Calculated properties

Compound  Symmetry  System  Method  Remark  Result
Y3RhIn2Al3  P-62m  -  PBEsol  without LO-TO splitting  top optical phonon 328 cm⁻¹
Mn2VAl3  P4/mmm  -  MACE-MPA-0 (machine-learned potential)  -  energy of formation -0.27 eV per atom
tetragonal InHg2AuTe4  I-42m  -  PET-OMAD-S (machine-learned potential)  -  energy of formation -0.14 eV per atom
monoclinic La2C2N4IBr  Pm  -  HSE06+BSE  doubtful  binding energy of the lowest direct exciton 0.434 eV; refractive index at 589 nm with excitons 2.355
cubic CaAuSb  F-43m  -  r2SCAN+D3(BJ)-ATM  -  density of states within about 0.4 eV of the Fermi level 0.071 states/eV per atom
trigonal MgPb2S3  P-3m1  -  GLLB-SC  -  mean electron mass 0.32 electron masses
CrGeS2  R-3m  -  HSE06  not the ground state  volume 19.7 Å³ per atom
alpha-Pt2Si  -  +3.6% shear deformation between [110] and [001]  r2SCAN  -  lowest optical phonon at the zone centre (negative if imaginary) 136.1 cm⁻¹